sodium lithium lanthanum phosphide NaLi₂LaP₂ (P3̄m1)
functional: PET-OMAD-S (machine-learned potential)
E_f: -0.91 eV per atom